Within LDA, Ti2ZrMoSe8 [C2/m] (+3% biaxial strain in the (100) plane) is found to have a calculated band gap of 0.00 eV. Li1 Mg1 Pt1 Sb1 [F-43m, No. 216] was studied in BLYP, where its calculated band gap equals 0.00 eV. La1 N1 O2 Ti1 [Pmma, No. 51] was studied in HSE06, where its calculated band gap equals 1.77 eV. Cd1 Cl4 Ge1 [C2/m, No. 12] (in the CdGeBr4 lattice) was studied in GW (G₀W₀@HSE06), where its calculated band gap equals 5.11 eV. Within r2SCAN-L, Ca3 Co1 O1 [Pm-3m, No. 221] is found to have a calculated band gap of 0.00 eV. Ge1 O4 Zr1 [I4_1/amd, No. 141] was studied in PBEsol+U, where its calculated band gap equals 4.27 eV. ordered CuSn0.5Ge0.5O3 [Pmm2, No. 25] was studied in OFR2, where its calculated band gap equals 0.00 eV. Co4 Ni2 Pd5 Pt1 [P1, No. 1] (P1 ordered phase, 40% dissimilar pairs) was studied in r2SCAN, where its calculated band gap equals 0.00 eV. Within MS0, Hg1 Pb1 S3 Sn1 [P3m1, No. 156] (remark: doubtful: so small a gap may close between the k-points) is found to have a calculated band gap of 0.03 eV. Fe5 Ge1 Ta4 [P4/mmm, No. 123] (in the V4Fe5Ge lattice) was studied in PBEsol+DMFT, where its calculated band gap equals 0.00 eV. Ag2 Cd1 Se3 Sn1 Te1 [Cm, No. 8] was studied in HSE06, where its calculated band gap equals 0.67 eV. Within PBEsol, Co1 Fe2 Pd3 [P2/m, No. 10] is found to have a calculated band gap of 0.00 eV. Within LDA, ordered Ta1.5Nb0.5WCu [Pmm2, No. 25] is found to have a calculated band gap of 0.00 eV. Na2 Si1 Sr1 Te4 [I222, No. 23] was studied in HSE06, where its calculated band gap equals 1.87 eV. Within OFR2, Ba1 Ca2 N1 P1 [P4/mmm, No. 123] (at p = 1.5 GPa) is found to have a calculated band gap of 0.00 eV. C2H8ClN5O [P-1, No. 2] (at p = 6 GPa) was studied in r2SCAN+D3(BJ) (remark: doubtful: the cell isn't fully relaxed), where its calculated band gap equals 4.45 eV. Within LDA, Ag2 Cs1 Se2 Tl1 [P-3m1, No. 164] is found to have a calculated band gap of 0.00 eV. ZnAs2F12 [P-1] (at 6 GPa) was studied in HSE06+D3(BJ), where its calculated band gap equals 7.07 eV. Se1 V3 [I-42m, No. 121] (+1.5% axial strain in the [001] direction) was studied in HISS, where its calculated band gap equals 0.00 eV. Al3 Cu2 Pd1 [P4/mmm, No. 123] (-0.8% equibiaxial strain in (001)) was studied in HSE12, where its calculated band gap equals 0.00 eV. Ca3MgS4 [Cmmm] was studied in evGW0@PBEsol, where its calculated band gap equals 4.46 eV. Within r2SCAN, UZn2Ge2 [I4/mmm] is found to have a calculated band gap of 0.00 eV. Y2Ru3Cu [R-3m] was studied in HSE06, where its calculated band gap equals 0.00 eV. Within RS-DDH, AlB4N5 [I-4m2] (-1.5% biaxial strain in the (100) plane, other dimensions held) is found to have a calculated band gap of 5.27 eV.